DFT results

- adsorbed MoCl5 on bare Ru(0001), adsorbed as the whole molecule, 0.99 per square nanometre: rev-vdW-DF2 min. d(Mo–Ru), adsorbate Mo to surface Ru 2.46 Å
- Mo(NMe2)4 adsorbed on bare RuO2(110), adsorbed as the whole molecule, 0.85 per square nanometre: rev-vdW-DF2 (remark: at best metastable, as a reacted form is lower in r2SCAN+rVV10) min. d(Mo–Ru), adsorbate Mo to surface Ru 2.60 Å